Computed values

Compound; Symmetry; Case; Theory; Remark; Result
Ta3Mn; P4/mmm; substitutional vanadium on the tantalum site (13-fold site), 1-in-24 replacement; r2SCAN+SOC; doubtful: it includes the strain energy of another functional's geometry; substitution energy 0.29 eV
ScNaNb2O7; C2; -; HSE06+BSE; -; "binding energy of the lowest direct exciton 1.278 eV; energy of the lowest bright exciton 4.331 eV; refractive index at 589 nm with excitons 2.079"
Fe2Pt4Ni3; C2/m; neutral Fe vacancy, 36-atom cell; hybrid DFT (HSE06); -; "density of states within about 0.4 eV of the Fermi level 0.328 states/eV per atom; spin polarisation near the Fermi level -35.89 %; net spin moment of the cell 41.27 μB; largest spin moment on one atom 3.664 μB"
ScPdSi; Pnma; substitutional tin on the silicon site, 1-in-8 replacement; SOGGA; doubtful: it includes the strain energy of another functional's geometry; substitution energy 0.83 eV
RhPt; I41/amd; (110)-oriented surface, film thickness 6.8 Å; DFT (r2SCAN); -; work function 4.75 eV
ScPt2Zn; P63/mmc; (11-20) surface, 10.6 Å film; DFT (r2SCAN); -; "mean distance to the nearest neighbour 2.615 Å; distance between the film's outermost nuclei 8.566 Å; shortest distance between two atoms 2.554 Å"
Fe3CuSb12; R-3; neutral vacancy on the iron sublattice, supercell of 32 atoms; PBEsol+DMFT; -; "largest lasting moment of a d shell in the paramagnet 0.595 μB; largest instantaneous moment of a d shell 1.762 μB"
ZrTi3Te8; R-3m; atomically thin sheet, layer number N = 1; mTASK; doubtful; work function 4.55 eV
MnCN2; R-3m; substitutional arsenic on the nitrogen site, 1-in-16 replacement; DFT (PBEsol); -; substitution energy 3.21 eV
CoPSe; Pca21; (100)-oriented surface, film thickness 11.0 Å; DFT-LDA; doubtful: it includes the strain energy of another functional's geometry; surface energy 1.39 J/m²
ZrMn2Pd9; P4/mmm; substitutional silver on the palladium site (site 4 of 4), 1-in-18 replacement; DFT (r2SCAN); doubtful: it includes the strain energy of another functional's geometry; substitution energy 0.48 eV
NbPt2; Immm; substitutional sodium on the niobium site, 1-in-9 replacement; hybrid DFT (HSE06); -; density of states within about 0.4 eV of the Fermi level 0.433 states/eV per atom